DFT results

Task: estimate the r2SCAN result for CaAl2As2O7 (R-3c, No. 167).
Answer: enthalpy of formation -2.51 eV atom⁻¹

Q: What does HSEsol give for Bi11In20AsSe48 (F222, No. 22)?
A: The enthalpy of formation is -0.44 eV atom⁻¹.

Task: estimate the r2SCAN result for CuAl8Si7O28 (P1, No. 1).
Answer: enthalpy of formation -2.90 eV atom⁻¹

Q: What does r2SCAN+U give for BaFe2O(PO4)2 (Pnma, No. 62)?
A: The enthalpy of formation is -2.45 eV atom⁻¹.

Q: What does r2SCAN give for silver mercury sulfide (AgHgS) (C2/m, No. 12)?
A: The enthalpy of formation is -0.16 eV atom⁻¹.

Q: What does r2SCAN+rVV10 give for Pt2Te3 (R-3m)?
A: The enthalpy of formation is -0.42 eV atom⁻¹.

Task: estimate the r2SCAN result for AlGeO2 (R-3m, No. 166).
Answer: enthalpy of formation -2.24 eV atom⁻¹

Task: estimate the r2SCAN result for SrAcRh intermetallic (Pnma, No. 62).
Answer: enthalpy of formation -0.40 eV atom⁻¹

Q: What does r2SCAN+rVV10 give for Zn3O(SO4)2 (C2/c, No. 15)?
A: The enthalpy of formation is -1.60 eV atom⁻¹.
In the lab, Zn3O(SO4)2 (phase not stated) shows a formation enthalpy of -2320.4 kJ/mol, or -1.7178 eV/atom (298 K).

Q: What does r2SCAN give for In3Ga6Se8 (Pm) (no spin)?
A: The enthalpy of formation is -0.55 eV atom⁻¹.

Q: What does r2SCAN give for barium platinum sulfide (BaPt2S3) (P4_12_12, No. 92)?
A: The enthalpy of formation is -1.17 eV atom⁻¹.

Q: What does r2SCAN give for langbeinite-type Rb2Ca2(SO4)3?
A: The enthalpy of formation is -2.26 eV atom⁻¹.

Task: estimate the HSE06+D3 result for Zn4TeSe3 (Pmm2, No. 25).
Answer: enthalpy of formation -0.74 eV atom⁻¹

Task: estimate the r2SCAN result for Ba4YCuW2O12 (R-3m, No. 166).
Answer: enthalpy of formation -2.87 eV atom⁻¹

Task: estimate the r2SCAN result for La2MgVO6 (R-3).
Answer: enthalpy of formation -3.34 eV atom⁻¹

Q: What does r2SCAN give for iron vanadium oxide (FeVO4) (Cc, No. 9)?
A: The enthalpy of formation is -2.11 eV atom⁻¹.
In the lab, FeVO4 (P-1) shows a formation enthalpy of -277.72 kcal/mol, or -2.0072 eV/atom (298 K).

Q: What does r2SCAN+U give for barium iron oxide (Ba3Fe2O6) (R-3, No. 148)?
A: The enthalpy of formation is -2.42 eV atom⁻¹.

Q: What does LDA give for Hf5NiSn3 (P63/mcm)?
A: The enthalpy of formation is -0.50 eV atom⁻¹.

Q: What does r2SCAN+rVV10 give for Cu2HgSnTe3Se (Cm, No. 8)?
A: The enthalpy of formation is -0.20 eV atom⁻¹.

Task: estimate the r2SCAN+rVV10 result for thallium indium sulfide (TlIn3S5) (C2/m, No. 12).
Answer: enthalpy of formation -0.76 eV atom⁻¹

Q: What does r2SCAN+rVV10 give for struvite-type TlMgAsO4·6H2O?
A: The enthalpy of formation is -1.30 eV atom⁻¹.

Task: estimate the r2SCANh result for barium calcium tin oxide (Ba8CaSn7O16) (P1, No. 1).
Answer: enthalpy of formation -2.25 eV atom⁻¹

Q: What does r2SCAN+rVV10 give for CaFeTeO6 (C2)?
A: The enthalpy of formation is -1.84 eV atom⁻¹.

Q: What does r2SCAN+rVV10 give for Pd (Im-3m, No. 229) (spin polarization neglected)?
A: The enthalpy of formation is 0.06 eV atom⁻¹.